DFT results

r2SCAN gives the (11-20) surface plane of 15R-ZnS in R3m (5.7 Å film) (remark: doubtful: it includes the strain energy of another functional's geometry) a surface energy γ of 0.6 J m-2.

PBEsol predicts that the (010) surface plane of IrTiSi2 in P21/m (6.0 Å film) has a surface energy γ of 1.7 J m-2.

PBEsol predicts that the (100) surface plane of W4Ti in C2/m (12.8 Å film) has a surface energy γ of 3.7 J m-2.

PET-OMAD-S (machine-learned potential) gives the (001) surface plane of tetragonal WSi2 in I4/mmm (11.7 Å film) a surface energy γ of 2.5 J m-2.

r2SCAN+D4 gives the (11-20) surface plane of Be4CdS3Se2 in R3m (7.2 Å film) (remark: doubtful: it includes the strain energy of another functional's geometry) a surface energy γ of 0.5 J m-2.

PET-MAD-S 1.6 (machine-learned potential) predicts that the (010) surface plane of MoTa in Cmmm (11.7 Å film) has a surface energy γ of 2.6 J m-2.

PBE predicts that the (10-10) surface plane of wurtzite GaSb (3.8 Å film) has a surface energy γ of 0.3 J m-2.

PBE gives the (001) surface plane of rocksalt RbCl (9.8 Å film) (remark: doubtful: it includes the strain energy of another functional's geometry) a surface energy γ of 0.1 J m-2.